Calculations on zircon-type holmium(III) phosphate with r2SCAN shifted to the HSE06 gap yield a refractive index at 589 nm (across c) of 1.72 and a refractive index at 589 nm (along c) of 1.80.
Calculations on Sr2AgPbCl8 in P-1 with r2SCAN+rVV10 shifted to the HSE06 gap yield a refractive index at 589 nm (at 46° from b) of 1.84, a refractive index at 589 nm (at 41° from c) of 2.25 and a refractive index at 589 nm (at 44° from b) of 2.47.
Calculations on triclinic C5H7N3OS2 in P-1 with r2SCAN+rVV10 shifted to the HSE06 gap yield a refractive index at 589 nm (at 33° from b) of 1.60, a refractive index at 589 nm (at 57° from b) of 2.00 and a refractive index at 589 nm (at 36° from c) of 2.11.
Calculations on tetragonal Ge3O4 in P42/mbc with r2SCAN shifted to the HSE06 gap yield a refractive index at 589 nm (across c) of 2.21 and a refractive index at 589 nm (along c) of 2.27.
Calculations on monoclinic Tl3La2NpTe6 in C2/m with r2SCAN+rVV10 shifted to the HSE06 gap yield a refractive index at 589 nm (along b) of 3.53, a refractive index at 589 nm (perpendicular to the bc plane) of 3.52 and a refractive index at 589 nm (along c) of 3.54.
With r2SCAN shifted to the HSE06 gap, we obtain for monoclinic Na3Mg2TcO6 in C2/m a refractive index at 589 nm (at 28° from a) of 2.40, a refractive index at 589 nm (at 31° from b) of 1.04 and a refractive index at 589 nm (at 24° from c) of 1.45.
With r2SCAN+rVV10 shifted to the HSE06 gap, we obtain for MgMnTe4 in P21/c a refractive index at 589 nm (at 26° from a) of 3.70, a refractive index at 589 nm (at 27° from c) of 3.98 and a refractive index at 589 nm (along b) of 4.05.
Calculations on monoclinic Ba2Mn(HPO4)2(H2PO4)2 in P21/c with r2SCAN+U shifted to the HSE06 gap yield a refractive index at 589 nm (along b) of 1.62, a refractive index at 589 nm (at 37° from a) of 1.63 and a refractive index at 589 nm (at 27° from c) of 1.66.
Calculations on orthorhombic RbLaMgTe3 in Cmcm with r2SCAN+rVV10 shifted to the HSE06 gap yield a refractive index at 589 nm (along a) of 2.73, a refractive index at 589 nm (along b) of 2.53 and a refractive index at 589 nm (along c) of 2.66.
With r2SCAN+rVV10 shifted to the HSE06 gap, we obtain for tetragonal K5AgO2Se in P4/mmm a refractive index at 589 nm (across c) of 1.80 and a refractive index at 589 nm (along c) of 1.91.
Calculations on NaNiRhCl6 in P-31c with r2SCAN+U shifted to the HSE06 gap yield a refractive index at 589 nm (across c) of 2.04 and a refractive index at 589 nm (along c) of 1.95.
With r2SCAN+rVV10 shifted to the HSE06 gap, we obtain for triclinic P5N5Br10 in P-1 a refractive index at 589 nm (at 29° from b) of 1.85, a refractive index at 589 nm (at 25° from c) of 1.88 and a refractive index at 589 nm (at 46° from a) of 1.98.
Calculations on La2Mn2Se5 in Ima2 with r2SCAN+rVV10 shifted to the HSE06 gap yield a refractive index at 589 nm (along a) of 2.95, a refractive index at 589 nm (along b) of 3.18 and a refractive index at 589 nm (along c) of 3.16.
Calculations on hexagonal Cs3UF8 in P63mc with r2SCAN+U shifted to the HSE06 gap yield a refractive index at 589 nm (across c) of 1.55 and a refractive index at 589 nm (along c) of 1.56.
With r2SCAN+rVV10 shifted to the HSE06 gap, we obtain for triclinic GeHTe in P-1 a refractive index at 589 nm (along a) of 2.64, a refractive index at 589 nm (at 27° from c) of 3.19 and a refractive index at 589 nm (at 22° from b) of 4.66.
Calculations on hexagonal LuHI2 in P63/mmc with r2SCAN+rVV10 shifted to the HSE06 gap yield a refractive index at 589 nm (across c) of 2.46 and a refractive index at 589 nm (along c) of 2.42.
With r2SCAN shifted to the HSE06 gap, we obtain for monoclinic Cu2CdGeSe2S2 in C2 a refractive index at 589 nm (at 8° from c) of 3.13, a refractive index at 589 nm (along b) of 3.15 and a refractive index at 589 nm (nearly perpendicular to the bc plane) of 3.30.
Calculations on monoclinic Cs2YNpS4 in P2/m with r2SCAN+rVV10 shifted to the HSE06 gap yield a refractive index at 589 nm (perpendicular to the ab plane) of 2.24, a refractive index at 589 nm (along b) of 2.59 and a refractive index at 589 nm (along a) of 2.68.
With r2SCAN+rVV10 shifted to the HSE06 gap, we obtain for orthorhombic diholmium tritelluride in Fddd a refractive index at 589 nm (along a) of 3.78, a refractive index at 589 nm (along b) of 3.68 and a refractive index at 589 nm (along c) of 3.71.
With r2SCAN+rVV10 shifted to the HSE06 gap, we obtain for tetragonal KPaSe2S in P4/mmm a refractive index at 589 nm (across c) of 2.91 and a refractive index at 589 nm (along c) of 2.94.
With r2SCAN+U shifted to the HSE06 gap, we obtain for rhombohedral FeSn3(PO4)6 in R3 a refractive index at 589 nm (across c) of 1.25 and a refractive index at 589 nm (along c) of 0.36.
With r2SCAN+rVV10 shifted to the HSE06 gap, we obtain for Tl2Ge3Br8 in C2/m a refractive index at 589 nm (along b) of 2.38, a refractive index at 589 nm (at 29° from a) of 2.40 and a refractive index at 589 nm (at 46° from c) of 2.53.
Calculations on orthorhombic lithium ditellurite in Pccn with r2SCAN shifted to the HSE06 gap yield a refractive index at 589 nm (along a) of 1.88, a refractive index at 589 nm (along b) of 2.09 and a refractive index at 589 nm (along c) of 1.95.
With r2SCAN+rVV10 shifted to the HSE06 gap, we obtain for monoclinic BaGa2I4 in C2/m a refractive index at 589 nm (nearly perpendicular to the ab plane) of 2.30, a refractive index at 589 nm (at 4° from a) of 2.38 and a refractive index at 589 nm (along b) of 2.38.